Computed values

At the N12 level, a S atom occupying an As lattice site in Cs2In2As2O (C2/m, #12) (1 out of 8) (remark: doubtful: it includes the strain energy of another functional's geometry) shows a substitution energy of -0.39 eV.

At the HSE03 level, a slab cut parallel to the (110) plane of HgTl (thickness ~11 Å, Mg replacing the outermost Hg atoms) (remark: doubtful) shows a density of states within about 0.2 eV of the Fermi level of 0.428 states/eV per atom.

According to PBEsol, Mg5In6Ga(001) (Immm, #71) (13.5 Å slab) has a work function of 3.99 eV.

At the HSE06 level, ScHfCu (I4mm, #107) (remark: doubtful: it includes the strain energy of another functional's geometry) shows a formation energy of -0.06 eV per atom.